First-principles data

Compound & Space group & Functional & Remark & Net moment [μB per atom] \\
\hline
lanthanum manganese carbide (LaMnC) & P4$_2$/nnm & DFT-r2SCAN & - & 0.00 \\
lithium zirconium ruthenium antimonide (LiZrRuSb) & F$\bar{4}$3m & DFT-PBE & - & 0.00 \\
Tl2HfF6 & P-3m1 & DFT-r2SCAN & - & 0.00 \\
calcium nickel boride (CaNi$_4$B$_4$) & P4$_2$/nmc & DFT-PBE & - & 0.00 \\
nickel chloride (NiCl$_3$) & R$\bar{3}$ & r2SCAN+rVV10 & the magnetic order is undecided & 0.00 \\
calcium nickel arsenide (Ca$_2$Ni$_3$As$_4$) & P4mm & DFT-r2SCAN & - & 0.00 \\
silver zinc aluminum telluride (AgZn$_2$AlTe$_4$) & I$\bar{4}$2m & HSEsol & - & 0.00 \\
La-Mg-Ag compound La$_3$Mg$_4$Ag$_2$ & P$\bar{6}$2m & DFT-r2SCAN & - & 0.00 \\
sodium palladium phosphide (NaPd$_4$P$_2$) & R$\bar{3}$m & r2SCAN+rVV10 & - & 0.00 \\
Cu$_6$PS$_5$Br & R3c & DFT-HSE06 & - & 0.00 \\
Nb$_3$Ni$_4$Ge$_2$Sb$_2$ & Pmm2 & DFT-r2SCAN & - & 0.00 \\
Co-Ir compound CoIr & P4/mmm & DFT-PBEsol & - & 0.47 \\
cesium silver titanium sulfide (Cs$_2$Ag$_2$TiS$_4$) & P4$_2$/mcm & DFT-PBE & - & 0.00 \\
Ho-Cu-Sn compound Ho$_3$Cu$_4$Sn$_4$ & C2/m & DFT-r2SCAN & 4f moments left out & 0.00 \\
barium gold fluoride (BaAuF) & Pnma & DFT-r2SCAN & - & 0.00 \\
Li2CuAu3Sn2 & P3m1 & DFT-r2SCAN & - & 0.00 \\
titanium iron silicide (TiFe$_7$Si$_2$) & R$\bar{3}$m & r2SCAN+rVV10 & - & 0.99 \\
thallium calcium tin telluride (Tl$_2$CaSnTe$_4$) & I$\bar{4}$2m & r2SCAN+rVV10 & - & 0.00 \\
Li4SrP2 & R-3m & DFT-r2SCAN & - & 0.00 \\
elpasolite Cs$_2$NaUCl$_6$ & - & r2SCAN+rVV10 & the magnetic order is undecided & 0.30 \\
Tl$_2$CO$_3$·H$_2$O & P1 & DFT-r2SCAN & - & 0.00 \\
LiCrTaO6 & P-421m & DFT-r2SCAN & - & 0.00 \\
KCr2O4 & P21/m & DFT-r2SCAN & - & 0.71 \\
Sr$_3$PBr$_3$ & Pm$\bar{3}$m & r2SCAN+rVV10 & - & 0.00 \\
B2 NiGa & - & DFT-r2SCAN & - & 0.00 \\
potassium hafnium oxide (K$_4$Hf$_5$O$_{12}$) & P$\bar{3}$m1 & DFT-HSE06 & - & 0.00 \\
potassium lutetium telluride (KLuTe$_2$) & P$\bar{3}$m1 & DFT-HSE06 & - & 0.00 \\
titanium aluminum hydride (Ti$_3$AlH) & Pm$\bar{3}$m & DFT-r2SCAN & - & 0.00 \\
EuOs4Si4 & I4/mmm & DFT-r2SCAN & - & 0.68 \\
lithium yttrium rhodium boride (LiYRh$_4$B$_4$) & F222 & DFT-r2SCAN & - & 0.00 \\
Y-Cd compound Y$_5$Cd$_4$ & I4/mmm & DFT-r2SCAN & the magnetic order is undecided & 0.00 \\
LaB$_2$O$_4$Cl & P$\bar{1}$ & DFT-PBE & - & 0.00 \\